Computed values

1. SiHF(a) → SiH(a) + F(a) on the Ru(0001) facet: optB88-vdW//rev-vdW-DF2 (remark: the same calculation in rev-vdW-DF2 missed its lab check; a bond is so stretched that an adsorbate may be little more than its pieces; the barrier may be far too high, as the path may not begin at the reactant's lowest pose) forward barrier Ea,fwd, referenced to the adsorbed reactant 1.45 eV
2. CH3C(CH2)CH2(a) → CH3C(CH)CH2(a) + H(a) on the Mo(110) facet: RPBE//rev-vdW-DF2 forward barrier Ea,fwd, referenced to the adsorbed reactant 0.54 eV